Computed values

r²SCAN ΔSCF on r²SCAN+rVV10 geometries predicts that a surface Ga atom (bonded to 4 O, and to F of the adsorbate; 1.8 Å below the adsorbate-free surface's top heavy atom) beside reacted NF3 (split into FNO (with O from the slab, with no bond to the surface), F (on Ga and Zn) and F (on Ga)) on amorphous InGaZnO4 with 6.9 OH per nm² (coverage 0.86 per nm²) (remark: its lab check passed, but had no case like this; one small patch, and a learned potential made the glass; the surface is metastable, as it has a lower form; other products may be lower) has a Ga 2p3/2 binding energy shift relative to the substrate peak of 0.93 eV, an initial-state term of ΔE_B(Ga 2p3/2) relative to the substrate line of 0.42 eV and a Ga 2p3/2 XPS shift due to final-state effects, measured from the substrate's own peak of 0.51 eV.
HSE06 ΔSCF on r²SCAN+rVV10 geometries gives a surface Ga atom (bonded to 3 N, and to N of the adsorbate; 0.1 Å below the adsorbate-free surface's top heavy atom) beside intact adsorbed aniline on clean GaN(10-10) (coverage = 1.01/nm2) (remark: its lab check passed, but had no case like this) a Ga 2p3/2 binding energy shift relative to the substrate peak of 0.36 eV.
HSE06 ΔSCF on r²SCAN+rVV10 geometries gives a surface Ga atom (bonded to 4 As; 1.6 Å below the surface's top heavy atom; one of 8 alike) of GaAs(100)-(2×2), ending in As dimers with one H each (remark: its lab check passed, but had no case like this) a Ga 2p3/2 binding energy shift relative to the substrate peak of 0.09 eV.